Calculated properties

CoNiCd2 [P4/mmm] by PBEsol+SOC (remark: doubtful) → magnetic moment 0.28 μB/atom
cubic BiRhMn [F4̄3m, no. 216] by AM05 → magnetic moment 1.21 μB/atom
orthorhombic Ga₂InMn₂ [Cmmm, no. 65] by BEEF-vdW (remark: not the ground state) → magnetic moment 1.36 μB/atom
tetragonal Co₆Ti₄ScLu [I4/mmm, no. 139] by DFT-LDA → magnetic moment 0.00 μB/atom